Calculations on SrLu$_2$Se$_4$ [Fd$\bar{3}$m] with TASK yield a calculated minimum vertical band gap of 3.760 eV. Calculations on TiAg [Pmma] with TM yield an average DOS within approximately ±0.2 eV of the Fermi level of 0.870 states/eV per atom, an average v$_F$ of 3.178 10⁵ m/s, a spin polarization around the Fermi energy of 15.90 % and a largest on-site spin moment of 0.808 μ_B. Calculations on wolframite-type ScTaO$_4$ (+2% axial strain along [100] at fixed cross-section) with HSE06+BSE yield a binding energy of the lowest zero-momentum exciton of 0.648 eV, a lowest bright exciton energy of 5.166 eV and a 589 nm refractive index with excitonic contributions included of 2.267. With PBEsol, we obtain for Ti$_5$Te [Cmmm] (at a pressure of 12 GPa) a lattice parameter along the a axis of 4.251 angstrom, a lattice constant b of 12.43 angstrom, a c-axis length of 3.551 angstrom, a D$_{calc}$ of 6.493 g/cm3, an average distance from each atom to its closest neighbor of 2.687 angstrom and a minimum first-shell distance around Ti of 2.660 angstrom. With PBEsol, we obtain for MnSi2 [P4/mmm] (remark: doubtful: differences from other cells or methods may come from unequal k-meshes, smearings or other settings; without LO-TO splitting) a maximum zone-center phonon frequency (no LO-TO splitting) of 479 cm-1. Calculations on ZrRuFeSn [F-43m] (+1.6% uniaxial strain along [110]) with LDA yield a calculated electronic band gap of 0.00 eV. Calculations on Sr$_2$Ru$_4$Si$_2$AsP [Amm2] (-2% axial strain in the [010] direction) with PBEsol yield an average DOS within approximately ±0.2 eV of the Fermi level of 0.473 states/eV per atom, a strain-induced change in total energy of 5.774 meV/atom and a stress along the uniaxial loading direction (positive for tension) of -5.206 GPa. With r2SCAN, we obtain for Ag$_4$AuSn [C2] an average distance from Au to its 12 nearest neighbors of 2.956 angstrom and an average distance from Ag to its 12 nearest neighbors of 2.956 angstrom.